Crystal; System; Method; Remark; ²H C_Q magnitude (mean of the 6 sites on O bonded to 2 In and 1 Zn) [MHz]; ²H C_Q magnitude (mean of the 4 sites on O bonded to 1 In and 1 Zn) [MHz]; ²H C_Q magnitude (mean of the 4 sites on O bonded to 1 In and 2 Zn) [MHz]
amorphous In-Ga-Zn oxide (In:Ga:Zn = 2:1:2); hydroxyl's H at interstitial H (charge +1); LAK on r2SCAN geometries; "such values missed their lab check, which had only other elements; a learned potential made the glass; some sites aren't minima in HSE06; some sites include a lasting rearrangement of the glass"; 0.210; 0.228; 0.266